DFT results

Q: What does HISS give for substitutional N at the O site in amorphous InGaZnO₄ (O site originally coordinated by two Ga (1.88, 1.96 Å), Zn (2.08 Å) and In (2.28 Å), E_F at the CBM, referenced to ½N₂ and ½O₂) (remark: a learned potential made the glass; not checked against measurements, and a related check on crystals missed; one site in one model)?
A: The energy of formation for charge state +1 is 5.74 eV and the energy of formation for charge state -1 is 3.52 eV.

Task: estimate the RPBE ΔSCF on r2SCAN+rVV10 geometries result for a Si atom (in C3H9OSi; bonded to O and 3 C) of reacted SiMe3(OMe) (split into C3H9OSi (on Al and Ru) and CH3 (on Al and Ru)) on bare, unpassivated (110) RuAl (1.00 nm⁻² coverage) (remark: its lab check passed, but had no case like this; other products may be lower).
Answer: Si 2p3/2 BE (vs. E_F, one-point calibration to experiment) 101.03 eV

Task: estimate the r2SCAN on r2SCAN+rVV10 geometries result for a C atom (in C4F4; bonded to 2 C, and to Zr of the surface) of reacted hexafluorobutadiene (split into C4F4 (on O and Zr) and 2 × F (on Zr)) on bare monoclinic ZrO2(-111) (coverage 0.75 per nm²) (remark: other products may be lower; less sure, as electrons probably drifted into a level that the hole pulls down).
Answer: Bader charge on C in the core-hole state, including the charge of the hole -1.11 e and Bader electron gain ΔN of the adsorbate in response to core ionization (overestimates the transferred charge) 0.41

Q: What does HSE06 give for O_i defect in amorphous In-Ga oxide, cation ratio In:Ga = 3:1 (site geometry at q = 0: peroxide, O(1)–Ga 2.04 Å, O(1)–In 2.14 Å, O(2)–In 2.16, 2.32, 2.40 Å) (remark: a learned potential made the glass; not checked against measurements, and a related check on crystals missed; one site in one model)?
A: The ε(0/2-) − E_v is 1.83 eV.

Q: What does harmonic transition-state theory on rev-vdW-DF2 give for CHOH(ads) → HCO(ads) + H(ads) on the Cu(111) surface (remark: this method missed its lab check on barriers)?
A: The decadic logarithm of the forward rate coefficient in s⁻¹ at 200 °C is 7.8, the decadic logarithm of the forward rate coefficient in s⁻¹ at 300 °C is 8.7, the decadic logarithm of the forward rate coefficient in s⁻¹ at 400 °C is 9.4 and the log10 of the reverse reaction rate per site in s⁻¹ at unit coverages and 300 °C is 6.0.

Task: estimate the RPBE//r2SCAN+rVV10 result for the ligand transfer F* + AlCl3 → Cl* + AlFCl2, which hands Cl to a top Si atom (originally bonded to 3 O and 1 F) on α-cristobalite SiO₂(101) with 4.9 × 10¹⁴ F atoms per cm² (in-plane supercell area: 1.63 nm2) (remark: not checked against measurements).
Answer: E_ads before reaction (negative = bound) 0.01 eV, reaction energy ΔE = E(separated products) − E(separated reactants) 0.31 eV, reaction energy to the adsorbed products, referenced to the separated reactants, excluding desorption 0.29 eV and energy of the desorbed gaseous product relative to its adsorbed state 0.01 eV

Task: estimate the ωB97X-D3(BJ) result for gaseous MoOBr3⁻ (triplet, anion of: tribromooxomolybdenum).
Answer: molybdenum–oxygen distance 1.661 Å, Mo–Br distance (center to ligand) 2.494 Å, ∠Br–Mo–Br 104 °, smallest Br–Mo–O bond angle 114 ° and max. bond angle Br-Mo-O 115 °

Task: estimate the r2SCAN on HSE06 geometries result for a S_O center in monoclinic HfO₂ (charge -1, spin 1/2, on the O site with 3 Hf at a mean 2.08 Å, about C1 symmetry, nucleus: Hf with 6 O at 2.14 to 2.26 Å and 1 S at 2.39 Å, with the most spin) (remark: hardly checked against measurements for such a metal; the orbital term is left out, and may be large; the isotropic part lacks core polarization).
Answer: isotropic hyperfine coupling constant of ¹⁷⁷Hf -26.5 MHz and b(¹⁷⁷Hf) in A∥ = a + 2b 4.44 MHz

Task: estimate the r2SCAN result for an O atom (bonded to 2 In, 1 Ga and 1 Zn; 2.78 Å from the defect) at an O vacancy (charge 0; the missing O was bonded to 1 In, 1 Ga and 2 Zn; nearest metals Zn at 1.5 Å, Ga at 1.7 Å, In at 1.9 Å, Zn at 2.6 Å and Zn at 3.6 Å) in amorphous oxide with a metal composition of In:Ga:Zn = 2:1:2 (remark: such values missed their lab check; a learned potential made the glass).
Answer: ¹⁷O QCC (C_Q) -3.74 MHz and electric-field-gradient (EFG) asymmetry η 0.49

Task: estimate the r2SCAN result for C at the Rh(111)/TaN(0001) coincidence interface with N-terminated WC-type TaN (most stable interstitial site, one solute atom per 1.00 nm², matched at 16:13 surface cells, rotated by 13.9°, TaN strained by 1.5% and 1.5%) (remark: not checked against measurements; an idealized interface, with no sites tried inside the TaN).
Answer: solute binding energy relative to an interstitial site in bulk Rh, negative if bound -0.16 eV

Task: estimate the LAK on r2SCAN geometries result for a Ga atom (bonded to 4 O at 1.85 to 1.97 Å) (the higher in coupling of 2 such) in gallium zinc oxide (amorphous, 5 Ga per 1 Zn) (non-defective cell, melt-quench realization 2) (remark: such values missed their lab check; a learned potential made the glass).
Answer: nuclear quadrupole coupling constant C_Q of ⁷¹Ga 22.6 MHz

Q: What does r2SCAN on r2SCAN+rVV10 geometries give for an unsupported (100) thin film of I41/amd anatase TiO₂ with a thickness of 8 metal-atom layers (uncapped, biaxial strain: +2%) (remark: not checked against measurements; these methods wrongly put other TiO2 phases below rutile)?
A: The energy relative to the bulk rutile (P42/mnm) phase without strain is 215.3 meV per cation and the energy of the equally strained crystal that it was cut from relative to the bulk rutile (P42/mnm) phase without strain is -24.3 meV per cation.